DFT results

crystal; symmetry; case; functional; remark; result
indium gallium zinc oxide (InGaZnO4); P2/m, no. 10; O interstitial adjacent to Mg incorporated on the Zn sublattice, Ga and Zn ordered in rows, charge -2, atom: O with 1 Ga at 1.87 Å, 2 Zn at 1.96 to 2.16 Å, 1 Mg at 2.14 Å and 1 O at 2.39 Å, part of the defect; r2SCAN ΔSCF; such values missed their lab check; "O 1s core-level shift with respect to the site-averaged pristine bulk value -2.19 eV; O 1s initial-state CLS vs. site-averaged O in the defect-free host -2.25 eV; screening contribution to the O 1s binding-energy shift vs. the oxygen site average in the pristine crystal 0.06 eV"
a-InGaO (In:Ga = 1:1); -; "O atom (bonded to 2 In and 1 Ga; to 3 In and 1 Ga without the defect; 2.76 Å from the defect) at an O vacancy (charge 0; the missing O was bonded to 2 In and 1 Ga; nearest metals In at 1.6 Å, In at 1.8 Å, Ga at 2.2 Å, Ga at 3.6 Å and Ga at 3.7 Å)"; HSE06 on r2SCAN geometries; "such values missed their lab check; a learned potential made the glass"; ¹⁷O quadrupolar coupling constant C_Q 5.08 MHz
one Bi atom on free-standing monolayer 1H-MoS2 with one Mo vacancy; -; -; HSE06+rVV10 on r2SCAN+rVV10 geometries; "not checked against measurements; assumes that the spin changes freely; leaving the opening costs more"; activation energy for penetration of the sheet from its lowest-energy site 2.08 eV
polar orthorhombic (Pca21) HfO2 with Sc on 6.25% of the cation sites and Ta on 6.25% of the cation sites; -; stress-free, one quasi-random Hf28Sc2Ta2O64 cell, uniform polarization reversal through the tetragonal structure; HSE06 on r2SCAN+rVV10 geometries; -; computed band gap (at the transition state) 5.54 eV
O vacancy occupied by two H in amorphous In-Zn oxide with In:Zn = 1:5; -; -; DD-PBE0; "a learned potential made the glass; not checked against measurements; in r2SCAN it would probably ionise first at some sites; a larger cell would probably lower r2SCAN's barrier at most sites"; std. dev. over sites of the lowest activation energy Ea for forming H2 from two metal–hydrogen bonds in one step (charge 0) 0.25 eV
electron ionization of gaseous CoI with loss of a neutral iodine atom to leave Co⁺ + 2e⁻; -; -; r2SCAN-D4//ωB97X-D3(BJ); "not checked against measurements; includes a large, rough spin-orbit shift"; thermodynamic threshold energy at 0 K 10.78 eV
the gas-phase ion-pair formation e⁻ + Ru(OMe)2 → Ru(OMe)⁺ + OCH3⁻ + e⁻; -; -; r2SCAN-D4//ωB97X-D3(BJ); not checked against measurements; thermodynamic threshold energy at 0 K 9.34 eV
isolated neutral H–Sn atom pair; -; lowest electronic state found; scalar-relativistic r2SCAN; -; "highest occupied orbital eigenvalue εH at 1.2 Å -4.41 eV; highest occupied orbital eigenvalue εH at 1.3 Å -4.37 eV; highest occupied orbital eigenvalue εH at 1.4 Å -4.35 eV"
reaction SiOH* → OH* + Si* on Si-terminated tetragonal WSi2(112); -; -; harmonic transition-state theory on optB88-vdW//rev-vdW-DF2; "the same calculation in rev-vdW-DF2 missed its lab check on barriers; no saddle, as the path falls straight to the products"; "log10 of the forward rate coefficient in s⁻¹ at 200 °C 10.2; log10 of the forward rate coefficient in s⁻¹ at 300 °C 10.6; log10 of the forward rate coefficient in s⁻¹ at 400 °C 10.8; 300 °C reverse rate constant per site at unit coverages, log10(k/s⁻¹) 5.3"
gas-phase dissociation WOF4(OMe2) → WOF3(OMe2) + F; -; -; B2GP-PLYP-D3(BJ)//ωB97X-D3(BJ); not checked against measurements; energy required to break the bond at T = 0 K 5.19 eV
gas-phase reaction Ta(iBu)F4 → TaHF4 + Me2C=CH2; -; -; transition-state theory on PBE0-D3(BJ); "not checked against measurements; the saddle lies below the separated products"; "base-10 logarithm of the high-pressure limiting rate constant (in s⁻¹) at 200 °C -0.8; base-10 logarithm of the high-pressure limiting rate constant (in s⁻¹) at 300 °C 1.6; base-10 logarithm of the high-pressure limiting rate constant (in s⁻¹) at 400 °C 3.2"
bare Pt(111); -; "reaction [C2H3O2]* + MoCl5 → Cl* + [C2H3O2]MoCl4* at a full inhibitor layer of acetic acid (bound by AcOH → C2H3O2* + ½ H2; 7.2 per nm²), 1.67 nm² cell, gas at 10 Pa"; transition-state theory on rev-vdW-DF2//r2SCAN+rVV10; "not checked against measurements; a product has no bond to the surface, and might desorb; an unconfirmed saddle; each molecule is taken to wait as the bound ion; the adsorbed precursor is ionized, so this holds only at about one per cell; with estimated vibrations"; "common logarithm of the net per-site reaction rate in s⁻¹ at 250 °C, competition from other reactions ignored -17.7; common logarithm of the net per-site reaction rate in s⁻¹ at 400 °C, competition from other reactions ignored -14.0; common logarithm of the net per-site reaction rate in s⁻¹ at 550 °C, competition from other reactions ignored -11.6"
gaseous SiH(CF3); -; name: hydrido(trifluoromethyl)silicon; ωB97M-V//ωB97X-D3(BJ); -; "Si 3p AO contribution to the excess-electron MO (optimized anion) 94 %; √⟨r²⟩ of the excess-electron orbital at the anion's equilibrium structure 1.9 Å"
gas-phase dissociative ionization e⁻ + pyrimidine → C4H3N2⁺ (SMILES [c]1cncnc1) + H + 2 e⁻; -; -; CCSD(T)//ωB97X-D3(BJ); -; thermodynamic threshold energy at 0 K 13.69 eV
hydrogenated amorphous silicon carbide (SiC:H) with 42% H (modelled as Si40C44H60); -; one He atom; r2SCAN+rVV10; "not checked against measurements; the glass is a bond-switching model"; "E(host + gas) − E(host) − E(free gas) at the most stable site (median of 5 cells) -0.02 eV; zero-point-corrected solution energy at the lowest-energy site (gas-phase reference, negative when bound, median over 5 cells) 0.01 eV"
monoclinic ZrO2; -; diffusion of interstitial Pd, path: the lowest for long-range travel within one plane, charge 0; r2SCAN meta-GGA; "a rival form or path lies close; not checked against measurements"; "migration barrier at a hydrostatic volumetric strain of -1.5% 2.543 eV; migration barrier at a hydrostatic volumetric strain of +1.5% 2.184 eV; migration energy at -2% biaxial strain in the (001) plane 2.520 eV; migration energy at +2% biaxial strain in the (001) plane 2.072 eV; migration energy at -1% strain under uniaxial stress along [100] 2.402 eV; migration energy at +1% strain under uniaxial stress along [100] 2.333 eV"